First-principles data

Within PBEsol on HSE06 geometries, a missing O atom paired with a B dopant on a Si site (v_O–B_Si) in alpha-quartz silicon(IV) oxide (charge 0, spin 1/2, about C1 symmetry, nucleus: O with 2 Si at 1.61 to 1.63 Å, 1.63 Å from the atom with the most spin) is found to have a ¹⁷O hyperfine coupling (A_xx + A_yy + A_zz)/3 of -50.0 MHz, a uniaxial hyperfine constant b of the oxygen-17 nucleus (A∥ = a + 2b) of -12.5 MHz, a ¹⁷O C_Q of -4.93 MHz and a Voronoi atomic spin population ρ of 0.078 electrons.